First-principles data

a stack of MoSe2, WSe2 and MoSe2 (bottom to top) in AbA CaC AcA stacking, sites lettered from the bottom, anions in capitals, strained to a common lattice by DFT (LDA) (remark: not checked against measurements) => separation of the closest atomic planes of layers 1 and 2 (numbered bottom to top) 3.062 Å, separation of the closest atomic planes of layers 2 and 3 (numbered bottom to top) 3.058 Å
HfRhGe in P-62m, r2SCAN structure by hybrid DFT (HSE06) => specific Sharvin conductance, (0001) plane 0.446 ×10¹⁵ S/m², specific Sharvin conductance, (10-10) plane 0.287 ×10¹⁵ S/m², specific Sharvin conductance, (11-20) plane 0.291 ×10¹⁵ S/m², specific Sharvin conductance, (10-11) plane 0.432 ×10¹⁵ S/m²
LuPdAl in P-62m, no. 189, averaged over orientations, single crystal with fully diffuse surfaces by RPBE + a Boltzmann size-effect model (remark: not checked against measurements; its bulk resistivity comes from a calculation that missed its lab check; the phonons aren't converged; the lattice has imaginary phonons at 295 K in one or more functionals) => ρ(295 K) of a square wire, w = h = 5 nm 63.7 uOhm cm, ρ(295 K) of a square wire, w = h = 10 nm 47.2 uOhm cm, ρ(295 K) of a square wire, w = h = 20 nm 39.2 uOhm cm, ρ(295 K) of a square wire, w = h = 50 nm 34.7 uOhm cm
Na/B co-substituted wurtzite ZnO with cation-site fractions of 4.17% Na and 4.17% B, stress-free, one quasi-random Zn44Na2B2O48 cell by r2SCAN+rVV10 (remark: not checked against measurements) => clamped static relative permittivity perpendicular to the c axis 9.01, static dielectric constant parallel to c at constant strain, ε∥^S 9.49
otherwise H-covered Si(001)-2×1, reaction GeH4(g) → GeH3* + H* (dissociative adsorption) at the two atoms of one dimer (bare Ge and bare Ge), 2.36 nm² cell by RPBE//r2SCAN+rVV10 (remark: r2SCAN+rVV10 missed its lab check on barriers) => activation barrier relative to the adsorbed state 0.63 eV, energy of the transition state above the separated reactants 0.68 eV, energy barrier of the reverse step 1.93 eV, Ea,overall (largest energy increase from any state to a later one) 0.68 eV
elementary step *Al(acac)(CH3) → *Al(CH3) + *acac on IrAl(110) (Al/Ir-terminated), acac: acetylacetonate by harmonic transition-state theory on optB88-vdW//rev-vdW-DF2 (remark: the same calculation in rev-vdW-DF2 missed its lab check on barriers; the saddle has no imaginary mode on a rigid slab; the surface itself rearranges; DFT didn't follow the whole path) => log10(k1/s⁻¹), forward step, T = 200 °C 0.5, log10(k1/s⁻¹), forward step, T = 300 °C 2.7, log10(k1/s⁻¹), forward step, T = 400 °C 4.3, log10 of the reverse rate coefficient in s⁻¹ per surface site at 300 °C, for unit coverages of the reacting species 8.9
Mg/Ta co-substituted wurtzite AlN with cation-site fractions of 4.17% Mg and 2.08% Ta, stress-free, one quasi-random Al45Mg2TaN48 cell by r2SCAN+rVV10 (remark: this method missed its lab check) => high-frequency dielectric constant perpendicular to the c axis 4.29, high-frequency dielectric constant parallel to the c axis 4.52
gas-phase reaction InBr3(NCMe) → InBr3 + MeCN, NCMe: acetonitrile by a collision-limit estimate on ωB97M(2)//PBE0-D3(BJ) (remark: not checked against measurements) => common logarithm of an upper bound on the high-pressure-limit rate constant in s⁻¹ at 200 °C 7.9, common logarithm of an upper bound on the high-pressure-limit rate constant in s⁻¹ at 300 °C 9.5, common logarithm of an upper bound on the high-pressure-limit rate constant in s⁻¹ at 400 °C 10.6